Calculated properties

K₃Mn₂Br₃Cl₄ in Immm, no. 71 by hybrid DFT (HSE06) => calculated lowest direct bandgap 5.08 eV
Sc₂TaRu₃ intermetallic in Cmmm, no. 65 by DFT (r2SCAN) => 3d-projected electron count per Sc site in the occupied bands 1.8, normalized first moment of the occupied Sc 3d projected density of states about E_F -2.04 eV, 5d-projected electron count per Ta site in the occupied bands 3.7, normalized first moment of the occupied Ta 5d projected density of states about E_F -2.95 eV, 4d-projected electron count per Ru site in the occupied bands 7.4, normalized first moment of the occupied Ru 4d projected density of states about E_F -2.25 eV
lithium neptunium molybdenum oxide (LiNpMo₂O₈) in C2, no. 5 by r²SCAN+U => ⟨q_Bader⟩(Li) 0.93 e, ⟨q_Bader⟩(Np) 2.34 e, ⟨q_Bader⟩(Mo) 2.79 e, ⟨q_Bader⟩(O) -1.11 e
Ba2Pd in Pnnm by DFT (r2SCAN) => abs(C_Q) for Pd 36.3 MHz, highest zero-field quadrupole resonance frequency of the Pd nuclei 9.64 MHz